{"compound": "gaseous SbMe2", "system": "name: dimethylantimony", "method": "binary-encounter-Bethe (BEB) theory on Hartree-Fock orbitals with an ωB97M-V threshold", "remark": "not checked against measurements", "peak total electron-impact ionization cross section [Å²]": 11.1, "electron energy at the peak of the ionization cross section [eV]": 61}
{"compound": "dehydrated a-SiO2 (strained, exposed Si sites, 1.4 free OH nm⁻²)", "system": "C atom (bonded to H and 2 C; one of 5 alike) of intact adsorbed benzaldehyde, surface coverage 0.69 nm⁻²", "method": "r²SCAN ΔSCF on r²SCAN+rVV10 geometries", "remark": "not checked against measurements; one small patch, and a learned potential made the glass; the surface is metastable, as it has a lower form; at best metastable, as a reacted form is lower", "initial-state part of the C 1s shift (relative to C bonded to H and 2 C in gaseous benzaldehyde, 1.39 and 1.39 Å from its heavy neighbours) [eV]": 1.27}
{"compound": "C_i at the (110) twin boundary in NiSi (MnP structure)", "system": "solute concentration per unit boundary area: 2.94 nm⁻²", "method": "r2SCAN", "shortest C-Si distance [Å]": 1.83, "shortest C-Ni distance [Å]": 1.99, "Bader charge of the C solute [e]": -2.34, "expansion normal to the boundary, relative to the clean one [Å]": 0.18}
{"compound": "Mn-doped m-HfO2 (P21/c), 6.25 cat% Mn, with 3.12% compensating O vacancies", "system": "stress-free, Hf30Mn2O62 SQS supercell, one configuration", "method": "HSE06", "remark": "not checked against measurements", "shortest edge of the pseudocubic cell [Å]": 5.135, "middle edge of the pseudocubic cell [Å]": 5.156, "longest edge of the pseudocubic cell [Å]": 5.304}
{"compound": "2H-MoTe2", "system": "Si_{Te} center", "method": "r²SCAN+rVV10 with HSE06 band edges", "highest stable charge [e]": 0.00}
{"compound": "low-density amorphous InGaZnO4 (5.53 g/cm³)", "system": "O atom (bonded to 3 In at 2.03 to 2.19 Å), defect-free quenched configuration #4", "method": "HSE06 on r²SCAN geometries", "remark": "such values missed their lab check; a learned potential made the glass", "quadrupole coupling C_Q of ¹⁷O [MHz]": -2.98}
{"compound": "O2 interstitial in amorphous Ga-Zn oxide with a cation ratio of Ga:Zn = 1:5", "system": "mean over sites beside voids", "method": "HISS", "remark": "a learned potential made the glass; not checked against measurements, and a related check on crystals missed", "transition level below conduction band (0/-2) [eV]": 1.31, "transition level below conduction band (0/-1) [eV]": 1.43, "transition level below conduction band (-1/-2) [eV]": 1.12}
{"compound": "As2Se3 in the amorphous state", "system": "reaction As-Se + H2O → As-OH + H-Se of one molecule with one As-Se bond, encounter complex before reaction at one typical 2.5 Å bond, first shell of attacked As: 3 Se, of departing Se: 2 As, angle at Se 88°", "method": "r²SCAN+rVV10", "remark": "a learned potential made the glass", "distance from the attacked As to the leaving Se [Å]": 2.46, "distance from the attacked As to the molecule's O [Å]": 2.74, "distance from the molecule's O to the transferred H [Å]": 0.98, "distance from the leaving Se to the transferred H [Å]": 5.51}
{"compound": "the gas-phase dissociative ionization e⁻ + MoH(CO) → MoH + CO⁺ + 2 e⁻", "method": "r²SCAN-D4//ωB97X-D3(BJ)", "remark": "not checked against measurements", "thermochemical threshold energy at 0 K [eV]": 14.87}
{"compound": "Mg-doped polar orthorhombic HfO2 (Pca2₁) with Mg on 3.12% of cation sites and charge-compensating vacancies on 1.56% of O sites", "system": "stress-free, Hf31MgO63 SQS supercell, one configuration", "method": "HSE06", "remark": "not checked against measurements", "calculated band gap (counting any defect levels) [eV]": 5.4}
{"compound": "short-circuited RuO2(100)/AlN(0001)/RuO2(100) capacitor with a wurtzite film and O-terminated electrodes", "system": "film thickness 8 cation planes, misfit strain taken up by rutile RuO2, no domain walls", "method": "TASK on r²SCAN+rVV10 geometries", "remark": "the same calculation in HSE06 missed its lab check; an electrode reconstructed; an interface reacted", "electron barrier (interface that the polarization points away from) [eV]": 4.72, "electron barrier (interface that the polarization points toward) [eV]": 3.07, "hole barrier (interface that the polarization points away from) [eV]": 1.25, "hole barrier (interface that the polarization points toward) [eV]": 2.90}
{"compound": "rutile TiO2 supercell (16 formula units) containing 1 oxygen vacancy and 2 Al substituting for Ti", "system": "lowest-energy arrangement considered, (101) film with in-plane lattice parameters fixed to those of MoO2, SG P1, axes as in ideal rutile", "method": "LDA", "remark": "the same calculation in r2SCAN+rVV10 missed its lab check; the rutile cell can't hold a distortion that may lower it; for one orientation of the dopants; the cell is polar, so this may be a frozen ferroelectric's response; r2SCAN+rVV10 missed a lab check of how strain shifts anatase's soft mode; undoped rutile TiO2 comes out much too soft", "soft-mode frequency along a [cm-1]": 64, "soft-mode frequency along b [cm-1]": 64, "soft-mode frequency along c [cm-1]": 95, "soft-mode share of the ionic permittivity along a": 0.51, "soft-mode share of the ionic permittivity along b": 0.50, "soft-mode share of the ionic permittivity along c": 0.33}